First-principles data

[hybrid DFT (HSE06)] CsAlI4 in Pnma: computed smallest direct band-gap energy Eg,dir = 4.20 eV
[DFT (r2SCAN)] TiV47Ga15BC16 in Pm: shear elastic modulus = 96 GPa, Young's modulus = 247 GPa
[DFT (r2SCAN)] η-carbide-type Ti4Ir2O: E_form = -1.43 eV/atom
[DFT (r2SCAN)] CsRh10Al8Te2 in I4/mmm: bulk modulus = 89 GPa